DFT results

compound	symmetry	system	functional	remark	result
rhombohedral CoNi2Al	R-3m, No. 166	on the lattice of CoNi2Cu	HSE06 hybrid DFT	-	theoretical band gap 0.00 eV
cubic KNa2P	Fm-3m, No. 225	-	HSE12	-	electron effective mass 0.16 m_e
tetragonal RbCsAg4P2	I-4m2, No. 119	-	r2SCAN meta-GGA	-	electron effective mass 0.27 m_e
rhombohedral Te2P2Se	R-3m, No. 166	on the lattice of Te2As2Se	SCAN	doubtful: the gap is so narrow that the bands may be crossed or inverted	theoretical smallest direct gap 0.592 eV
tetragonal V8SiGe3	P422, No. 89	-	MACE-MPA-0 (machine-learned potential)	-	formation energy -0.23 eV/atom
orthorhombic Ca2RhNiZn	Imm2, No. 44	-	DFT-LDA	doubtful: it includes the strain energy of another functional's geometry	formation energy -0.37 eV/atom
tetragonal ZrTi2CdIn2	I4/mmm, No. 139	-	DFT-LDA	doubtful: it includes the strain energy of another functional's geometry	formation energy -0.21 eV/atom
orthorhombic KAlS2	Ama2, No. 40	-	DFT (PBEsol)	-	volume 29.1 Å³/atom
ScNbO4	C2/c	-	rev-vdW-DF2	doubtful: it includes the strain energy of another functional's geometry	formation energy -3.19 eV/atom
tetragonal Ca10CuAg	I4/mmm, No. 139	-	r2SCAN meta-GGA	-	lattice constant a 5.323 Å; lattice constant c 30.62 Å; density 2.190 g/cm³; mean distance to the nearest neighbour 3.467 Å; shortest distance from Ag to its first shell of neighbours 3.171 Å; longest distance from Ag to its first shell of neighbours 3.171 Å
tetragonal YPd5Sb	P4/mmm, No. 123	-	DFT (PBEsol)	-	formation energy -0.69 eV/atom
hexagonal FeCo4Mn	P6/mmm, No. 191	-1.2% uniaxial strain along [0001]	DFT (PBEsol)	doubtful	lattice constant a 3.909 Å; lattice constant c 4.784 Å; density 9.091 g/cm³; mean distance to the nearest neighbour 2.302 Å; shortest distance from Mn to its first shell of neighbours 2.392 Å; longest distance from Mn to its first shell of neighbours 2.564 Å